First-principles data

Q: What does r2SCAN+rVV10 give for Be₄AsTe₂I in I4̄?
A: The net spin moment is 0.0 μB/atom.

Task: estimate the r2SCAN+rVV10 result for GaAlWO₆ in P4̄2₁m.
Answer: net spin moment 0.0 μB/atom

Q: What does DFT (PBE) give for La3Ge in Pm-3m?
A: The net spin moment is 0.0 μB/atom.

Task: estimate the DFT (r2SCAN) result for LiGdCu₂P₂ in P3̄m1 (remark: the magnetic order is undecided).
Answer: net spin moment 1.2 μB/atom